First-principles data

InGaZnO4 (amorphous), O atom (bonded to 2 Ga and 1 Zn; 3.48 Å from the defect) at an O vacancy (charge +2; the missing O was bonded to 2 In, 1 Ga and 1 Zn; nearest metals Zn at 2.5 Å, In at 2.5 Å, Ga at 2.7 Å, In at 2.8 Å and Zn at 3.1 Å) by HSE06 on r2SCAN geometries (remark: such values missed their lab check; a learned potential made the glass) => ¹⁷O quadrupolar coupling constant C_Q 5.66 MHz